r²SCAN run on Ca₂Ge₂MnRu (space group P4̄m2) finished: maximum local magnetic moment = 3.50 Bohr magnetons, magnetisation μ_0M = 0.00 T, absolute DOS spin polarization at E_F = 0.0 %, E(lowest non-FM order) − E(FM) = -10.5 meV per magnetic atom
PBE run on CoHMnO₄ (space group P2/m) finished: maximum local magnetic moment = 2.24 Bohr magnetons, magnetisation μ_0M = 0.00 T, E(lowest non-FM order) − E(FM) = -74 meV per magnetic atom
r2SCAN+U+rVV10 run on BrO₃Sr₂V (space group Pmmn) finished: maximum local magnetic moment = 1.40 Bohr magnetons, magnetisation μ_0M = 0.00 T, E(lowest non-FM order) − E(FM) = -44 meV per magnetic atom
r2SCAN+U run on NaO₈VW₂ (space group P2/c) finished: maximum local magnetic moment = 1.49 Bohr magnetons, magnetisation μ_0M = 0.00 T, E(lowest non-FM order) − E(FM) = -30 meV per magnetic atom